First-principles data

Co3FeScZr3 (No. 15) was studied in MACE-MPA-0 (machine-learned potential), where its Voigt–Reuss–Hill shear modulus equals 47.77 GPa, its Young's modulus E in the Hill approximation equals 127.2 GPa, its Γ-point frequency of the computational cell's topmost phonon branch equals 225.7 cm-1, its ΔH_mix relative to Sc4FeCo3 (I4/mmm) and Zr4FeCo3 (I4/mmm) equals -20.39 meV atom⁻¹, its Poisson's ratio (Hill) equals 0.332 and its longitudinal sound velocity vl (polycrystalline) equals 5.141 km s⁻¹.
Within DFT-PBEsol, the neutral Zn self-interstitial (Zn_i) in GaZnBa (No. 187) (24-atom supercell, referenced to the pure elements) is found to have a formation enthalpy of 0.46 eV.
Al2CuAgS4 (No. 121) was studied in DFT-r2SCAN, where its E_form equals -0.92 eV per atom.
Within DFT-HSE06, the Ni2TiHfSi2 (11-20) surface (No. 160) (9.9-Å-thick slab) is found to have an ionization potential (IP) of 4.17 eV.